Computed values

We ran r²SCAN+rVV10 on Fe2Co3Ge (P-3m1) (remark: doubtful) and found that its electronic DOS in a window of about ±0.4 eV centered on the Fermi energy is 0.354 states/eV per atom and its spin polarisation of the electronic states near the Fermi level is -16.28 %.
When Hf6TiN7 (R-3m) is calculated with r²SCAN-L, the electronic DOS in a window of about ±0.4 eV centered on the Fermi energy is 0.328 states/eV per atom.
We ran MACE-MPA-0 (machine-learned potential) on TaV5CrGa (Pmm2) and found that its bulk elastic modulus is 136 GPa.
When a neutral vanadium antisite on the P site (9-fold site) in hexagonal HfV6P4 (P-6m2, No. 187) (33-atom supercell, elemental reference states) is calculated with r2SCAN meta-GGA, the E_form is 4.5 eV.
We ran HSEsol on an Au dopant on a Zn site in tetragonal V2Ir3Zn (P4/mmm, No. 123) (1 out of 4) and found that its electronic DOS in a window of about ±0.4 eV centered on the Fermi energy is 0.633 states/eV per atom.
When BaPdTe (I41md) is calculated with r2SCAN meta-GGA, the electron effective mass is 0.15 mₑ.
We ran r2SCAN meta-GGA on Zr substituting for Mn in D019 Mn3Ga (P63/mmc) (1 in 18) (remark: not the ground state) and found that its unit-cell parameter c is 4.332 Å, its average nearest-neighbor distance at the 12-coordinate dopant site is 2.771 Å and its relative change in volume per atom is -4.080 %.
When the (010) surface of TiAlV2C4 (C2/m) (5.9 Å film) is calculated with HSEsol, the electronic DOS in a window of about ±0.2 eV centered on the Fermi energy is 0.281 states/eV per atom.
We ran r2SCAN meta-GGA on tetragonal La2IrO5 (I-4, No. 82) and found that its electronic DOS in a window of about ±0.4 eV centered on the Fermi energy is 0.348 states/eV per atom and its largest atomic spin magnetic moment is 0.932 μ_B.
We ran r2SCAN meta-GGA on the rhombohedral SrIrRh2Ga4 (10-10) surface (R-3m, No. 166) (4.8-Å-thick slab) and found that its mean nearest-neighbour distance is 2.548 Å, its extent of the slab's atomic coordinates along the surface normal is 5.312 Å and its closest atom–atom distance is 2.415 Å.
We ran MACE-MPA-0 (machine-learned potential) on La2AgNi3As4 (P-4m2) and found that its atomic volume is 18 Å^3/atom.
We ran DFT (PBEsol) on monoclinic Zr2RhAu6 (C2/m, No. 12) and found that its electronic DOS in a window of about ±0.2 eV centered on the Fermi energy is 0.400 states/eV per atom.